- zinc at the (11-23)[1-100] symmetric tilt grain boundary in hcp ruthenium, most stable site, solute coverage of 1 atom per 0.83 nm²: r²SCAN smallest Zn-Ru spacing around the Zn solute 2.67 Å, q_Bader of the Zn solute 0.35 e, Voronoi cell volume of the Zn solute 15.6 Å^3